Na3BaCa2Sb2Bi (space group Amm2)
functional: DFT-HSE06
hole effective mass (harmonic mean over directions): 0.296 m₀
mixing enthalpy with respect to P-62m Na3Ba3Sb2Bi and P-62m Na3Ca3Sb2Bi: 5.135 meV/atom

Fe7InC2 (space group Fm-3m)
functional: SevenNet-l3i5 (machine-learned potential)
compression modulus: 250 GPa

Mg3HgTe2Se2 (space group Cmm2)
functional: PBEsol+D3
heat of formation: -0.8 eV/atom

FeRuCoNi (space group Fmmm)
functional: DFT-HSE06
remark: doubtful: it includes the strain energy of another functional's geometry
heat of formation: 0.0 eV/atom